Computed values

According to vdW-DF3-opt2, cubic ILi has a transverse optical phonon frequency at the Γ point of 151 cm-1. In the lab, it shows a zone-centre TO phonon of 144 cm⁻¹ (NaCl structure).